DFT results

- sigma-5 (310)[001] symmetric tilt grain boundary in fcc Rh with N impurity, one solute atom per 0.91 nm²: PBEsol (remark: the same calculation in r2SCAN missed its lab check) lowest segregation energy, referenced to an interstitial site in bulk Rh (negative values favour segregation) -1.31 eV